NaLiTaNbO6 [R3] by PBEsol → heat of formation -2.66 eV/atom
sphalerite SeZn, uniaxial [110] strain of +2.4%, laterally clamped by GLLB-SC → calculated VBM–CBM gap 2.16 eV; vs experiment: unstrained SeZn (F-43m): band gap = 2.58 eV (298 K, direct)
Ti2TaPd3Ge3 [Amm2], -1.5% biaxial strain in the (100) plane by PET-OMat-S (machine-learned potential) → volume per atom 15.9 A^3/atom
TaWTe4 [P-6m2] by optB88-vdW → density of states N(E) averaged over approximately E_F ± 0.2 eV 0.498 states/eV per atom
Ge4S7Se [P3m1], biaxial ε_∥ = +3%, (0001) plane by PBE+D3 → ΔE vs. the undeformed cell 16.91 meV atom⁻¹, mean in-plane normal stress in the tension-positive convention 4.391 GPa
GeMg2O4 [P-3m1], biaxial ε_∥ = -0.5%, (0001) plane by PBE → lowest optical phonon frequency at Γ (imaginary shown as negative) 120.2 cm⁻¹, average ε_∞ 3.150, direction-averaged n(0) 1.775, n_e − n_o 0.074; vs experiment: unstrained GeMg2O4 (spinel, Fd-3m): refractive index = 1.768 (at 589 nm)
BaCoFeAs2 [I-4m2], +2% biaxial strain in the (001) plane by MACE-MPA-0 (machine-learned potential) → ΔE vs. the undeformed cell 3.563 meV atom⁻¹, mean in-plane normal stress in the tension-positive convention 1.446 GPa
AlN5Sc2Y2 [R3m] by rev-vdW-DF2 (remark: doubtful: it includes the strain energy of another functional's geometry) → heat of formation -1.83 eV/atom
BGa3P4 [R3m] by MACE-MPA-0+D3(BJ) (machine-learned potential) → G_H 42.50 GPa, Hill-averaged Young's modulus 111.0 GPa, stiffness matrix element C11 152.1 GPa, stiffness matrix element C12 69.08 GPa, stiffness matrix element C13 56.48 GPa, stiffness matrix element C33 190.2 GPa
InAgSi2O6 [I-42m] by PBE → volume per atom 9.5 A^3/atom
CrMn2Se3 [C2/m] by WC (remark: doubtful: it includes the strain energy of another functional's geometry) → heat of formation -0.36 eV/atom
S4Se2Sn2Ti, atomically thin sheet by SevenNet-0 (machine-learned potential) → heat of formation -0.68 eV/atom
NY [P6_3/mmc], B4-type starting model by PBE → E − E_rocksalt 87.75 meV atom⁻¹
SeTeW [P6_3mc] by rVV10 → stiffness matrix element C33 55.95 GPa, stiffness matrix element C44 16.26 GPa, isotropic Poisson ratio (VRH) 0.221
CsAg3O2 [P-3m1], -1.6% biaxial strain in the (0001) plane by PBE → calculated lowest direct bandgap 1.405 eV
MgS3Se2Zn4 [R3m] by vdW-DF-cx → heat of formation -0.87 eV/atom
In2BN3 [Cmc21] by HSE06@PBE → calculated lowest direct bandgap 2.255 eV
MnNiP [P-62m], biaxial ε_∥ = -3.6%, (0001) plane by SevenNet-0 (machine-learned potential) → ΔE vs. the undeformed cell 27.48 meV atom⁻¹, mean in-plane normal stress in the tension-positive convention -11.56 GPa
Co6MoTa [P-6m2] by r²SCAN → volume per atom 11.4 A^3/atom
Cd2InP [Cmcm] by revPBE → calculated VBM–CBM gap 0.00 eV
In2TeSe [P3m1] by r²SCAN+D3(BJ) → directionally averaged hole effective mass (harmonic mean) 0.170 m0
monoclinic Nb6C5 [C2/m] by PBEsol → mean bond length between the Nb site and its 5 nearest neighbours 2.200 Å
MoS2Se2V [P3m1], biaxial ε_∥ = +1.5%, (0001) plane by LDA → calculated VBM–CBM gap 0.00 eV
S3SeTiW [P3m1], biaxial ε_∥ = +0.75%, (0001) plane by LDA (remark: doubtful) → density of states N(E) averaged over approximately E_F ± 0.2 eV 0.285 states/eV per atom